Task: estimate the DD-PBE0 on r2SCAN geometries result for an extra Ca atom in amorphous Ta3N5 (charge +2, mean over cells) (remark: not checked against measurements; a learned potential made the glass; a lower path may be missing).
Answer: barrier to migrate 10 Å from its lowest site 4.96 eV

Q: What does DD-PBE0 on r2SCAN geometries give for an Rh atom inserted into amorphous La$_2$O$_3$ (q = +1 e, averaged over the simulation cells) (remark: not checked against measurements; a learned potential made the glass; a lower path may be missing; the glass settles at the lowest site, which raises the barrier; an electronic state is unsure)?
A: The barrier to migrate 10 Å from its lowest site is 2.86 eV.

Q: What does r2SCAN+rVV10 on r2SCAN geometries give for an isolated La atom dissolved in a-SiO$_2$ (OH:Si = 1:6) (q = +1 e, averaged over the simulation cells) (remark: not checked against measurements; the glass is a bond-switching model; a saddle is unconfirmed; a lower path may be missing)?
A: The barrier to migrate 10 Å from its lowest site is 4.61 eV.

Task: estimate the PBEsol on r2SCAN geometries result for an extra Mo atom in borophosphosilicate glass with three B and two P to 14 Si (charge +1, mean over cells) (remark: not checked against measurements; the glass is a bond-switching model).
Answer: barrier to migrate 10 Å from its lowest site 2.22 eV

Task: estimate the DFT (r2SCAN) result for an extra Pt atom in hydrogenated amorphous silicon carbonitride (SiCN:H) with 39% H (charge 0, mean over cells) (remark: not checked against measurements; the glass is a bond-switching model; a lower path may be missing).
Answer: barrier to migrate 10 Å from its lowest site 2.99 eV

Q: What does DD-PBE0 on r2SCAN geometries give for an extra Mg atom in amorphous SiOₓ with x = 1.75 (charge 0, mean over cells) (remark: not checked against measurements; the glass is a bond-switching model; an electronic state is unsure)?
A: The barrier to migrate 10 Å from its lowest site is 2.78 eV.

Task: estimate the r2SCAN+rVV10 on r2SCAN geometries result for an Mg atom inserted into amorphous Y$_2$O$_3$ (q = +2 e, averaged over the simulation cells) (remark: not checked against measurements; a learned potential made the glass).
Answer: barrier to migrate 10 Å from its lowest site 3.19 eV

Task: estimate the HSE06 on r2SCAN geometries result for an Ir atom inserted into amorphous Nb$_2$O$_5$ (q = +1 e, averaged over the simulation cells) (remark: not checked against measurements; a learned potential made the glass).
Answer: barrier to migrate 10 Å from its lowest site 2.37 eV